DFT results

With HSE06, we obtain for Co2RhNi3Zn6 [Immm] an average DOS within approximately ±0.4 eV of the Fermi level of 0.335 states/eV per atom.
With LDA (VWN)+SOC, we obtain for Mo10AlSn [C2/m] an average DOS within approximately ±0.4 eV of the Fermi level of 0.860 states/eV per atom.
Calculations on rhombohedral In2Ga5P3Bi4 [R3m] with PBEsol yield an average DOS within approximately ±0.4 eV of the Fermi level of 0.102 states/eV per atom.
With rVV10, we obtain for tetragonal CuNiS2 [P-4m2] an average DOS within approximately ±0.4 eV of the Fermi level of 1.060 states/eV per atom, a G_Hill of 13.00 GPa, a VRH Young's modulus of 34.81 GPa, a single-crystal elastic constant C11 of 76.57 GPa, a single-crystal elastic constant C12 of 29.17 GPa and a single-crystal elastic constant C13 of 22.04 GPa.
With AM05, we obtain for monoclinic In2Ag2MgSr [C2/m] an average DOS within approximately ±0.4 eV of the Fermi level of 0.419 states/eV per atom.
Calculations on Ba2SrCa7Zn2 [I4mm] (on the lattice of Ba2SrCa7Mg2) with r2SCAN yield an average DOS within approximately ±0.4 eV of the Fermi level of 1.060 states/eV per atom.
With r2SCAN, we obtain for monoclinic Sn2CdTe2Se [C2] an average DOS within approximately ±0.4 eV of the Fermi level of 0.140 states/eV per atom.
Calculations on tetragonal CdZnFe2Ti8 [I4/mmm] with r2SCAN+rVV10 yield an average DOS within approximately ±0.4 eV of the Fermi level of 0.697 states/eV per atom.
Calculations on monoclinic AlGaZn2Ca [C2] with HSE06 yield an average DOS within approximately ±0.4 eV of the Fermi level of 0.302 states/eV per atom.
With optB88-vdW, we obtain for trigonal Al4Ga2N5P [P3m1] (+2.25% biaxial strain in the (11-20) plane, other dimensions held) an average DOS within approximately ±0.4 eV of the Fermi level of 0.056 states/eV per atom.
With r2SCAN, we obtain for A15 PtTa3 (remark: doubtful: the average over energy may be far from the value at the Fermi level itself, and can even change the other way) an average DOS within approximately ±0.4 eV of the Fermi level of 0.949 states/eV per atom.
Calculations on trigonal ordered Sn1.25Si0.75Pb [P3m1] (on the lattice of Sn5Ge4Si3) with SCAN+rVV10 yield an average DOS within approximately ±0.4 eV of the Fermi level of 0.171 states/eV per atom.
With r2SCAN, we obtain for trigonal Ga3Ag3S3Te2Se [P31m] (on the lattice of In3Ga3S3Te2Se) an average DOS within approximately ±0.4 eV of the Fermi level of 0.463 states/eV per atom.
With HSE06, we obtain for tetragonal Al4NiCuRh6 [I4/mmm] (-2.25% biaxial strain in the (100) plane, other dimensions held) an average DOS within approximately ±0.4 eV of the Fermi level of 0.271 states/eV per atom, a spin polarisation of the electronic states near the Fermi level of -7.05 %, a max. atomic spin moment ms of 1.350 μB, a strain-induced change in total energy of 21.30 meV/atom and a mean in-plane stress (negative in compression) of -12.48 GPa.
With r2SCAN, we obtain for PtAg2Au [P4/mmm] an average DOS within approximately ±0.4 eV of the Fermi level of 0.317 states/eV per atom and a highest Γ-point phonon frequency of the simulation cell of 182.6 cm^-1.
Calculations on hexagonal Mo2PtSnS8 [P-6m2] with LDA yield an average DOS within approximately ±0.4 eV of the Fermi level of 0.324 states/eV per atom.
Calculations on cubic ordered FeSi0.75Ge0.25 [Im-3m] with PBEsol (remark: doubtful) yield an average DOS within approximately ±0.4 eV of the Fermi level of 0.511 states/eV per atom.
With PBEsol, we obtain for tetragonal Ni8MoCr [P4/m] an average DOS within approximately ±0.4 eV of the Fermi level of 1.224 states/eV per atom, a G_Hill of 109.4 GPa, a VRH Young's modulus of 286.8 GPa, a highest Γ-point phonon frequency of the simulation cell of 282.8 cm^-1, a mixing energy relative to MoNi4 and CrNi4 in the I4/m structure of 4.941 meV/atom and a polycrystalline Poisson's ratio ν (Hill average) of 0.310.
With r2SCAN, we obtain for VTe4 [C2/c] an average DOS within approximately ±0.4 eV of the Fermi level of 0.238 states/eV per atom, a spin polarisation of the electronic states near the Fermi level of -18.93 % and a max. atomic spin moment ms of 1.697 μB.
Calculations on orthorhombic Al2RuMnMg2 [Cmmm] with optB86b-vdW yield an average DOS within approximately ±0.4 eV of the Fermi level of 0.608 states/eV per atom, a spin polarisation of the electronic states near the Fermi level of -35.65 % and a max. atomic spin moment ms of 2.645 μB.
With r2SCAN, we obtain for tetragonal Co2CeP2 [I4/mmm] (remark: doubtful) an average DOS within approximately ±0.4 eV of the Fermi level of 0.864 states/eV per atom, a spin polarisation of the electronic states near the Fermi level of -45.13 %, a highest Γ-point phonon frequency of the simulation cell of 377.0 cm^-1 and a max. atomic spin moment ms of 1.073 μB.
Calculations on HfZr2C [C2/c] with optB88-vdW yield an average DOS within approximately ±0.4 eV of the Fermi level of 0.862 states/eV per atom.
Calculations on Cu3Au-type NiPt3 with HSEsol yield an average DOS within approximately ±0.4 eV of the Fermi level of 0.800 states/eV per atom, a spin polarisation of the electronic states near the Fermi level of -39.68 % and a max. atomic spin moment ms of 1.262 μB.
With r2SCAN+rVV10, we obtain for Pd3PtS8 [P-3m1] an average DOS within approximately ±0.4 eV of the Fermi level of 0.256 states/eV per atom.
With r2SCAN, we obtain for Pd3InSn2 [Cmmm] an average DOS within approximately ±0.4 eV of the Fermi level of 0.318 states/eV per atom and a highest Γ-point phonon frequency of the simulation cell of 230.6 cm^-1.
With r2SCAN, we obtain for orthorhombic Co3Ta [Fmmm] an average DOS within approximately ±0.4 eV of the Fermi level of 0.866 states/eV per atom, a spin polarisation of the electronic states near the Fermi level of -65.18 % and a max. atomic spin moment ms of 1.265 μB.
With r2SCAN, we obtain for SrPdAuSi2 [F222] an average DOS within approximately ±0.4 eV of the Fermi level of 0.414 states/eV per atom.
Calculations on tetragonal PtNiMo2Ti8 [I4/mmm] with vdW-DF-C09 yield an average DOS within approximately ±0.4 eV of the Fermi level of 1.308 states/eV per atom.
Calculations on ZrNb2N3 [R32] with r2SCAN yield an average DOS within approximately ±0.4 eV of the Fermi level of 0.330 states/eV per atom.
With LDA, we obtain for Sr8RuIr3 [Pm-3m] an average DOS within approximately ±0.4 eV of the Fermi level of 0.673 states/eV per atom.
With HISS+SOC, we obtain for orthorhombic MoWTi2S2Se6 [Pmm2] (-2% biaxial strain in the (010) plane) an average DOS within approximately ±0.4 eV of the Fermi level of 0.233 states/eV per atom.
Calculations on tetragonal RuFeMn4Ti6 [I4/mmm] with PBEsol yield an average DOS within approximately ±0.4 eV of the Fermi level of 0.888 states/eV per atom, a spin polarisation of the electronic states near the Fermi level of -29.15 %, a G_Hill of 79.16 GPa, a VRH Young's modulus of 208.8 GPa, a highest Γ-point phonon frequency of the simulation cell of 328.0 cm^-1 and a max. atomic spin moment ms of 0.730 μB.